Calculated properties

We ran rSCAN on FeCo [Pmm2] and found that its formation energy is -0.12 eV per atom.

We ran PBE on SnGeSi6 [R3m] (ε_biax = +3.6% in the (0001) plane) (remark: without LO-TO splitting) and found that its highest zone-center phonon is 452 cm⁻¹.